Q: What does r2SCAN+rVV10 give for C₂O₆SrZn [R3̄]?
A: The formation enthalpy is -2.04 eV/atom.

Task: estimate the r2SCAN result for Bi₄O₁₇Ra₈ [Cm].
Answer: formation enthalpy -2.09 eV/atom

Q: What does r2SCAN give for BeSe₂Zn [I4̄2d]?
A: The formation enthalpy is -0.88 eV/atom.

Q: What does r2SCAN+rVV10 give for As₂GeS₆ [R3]?
A: The formation enthalpy is -0.03 eV/atom.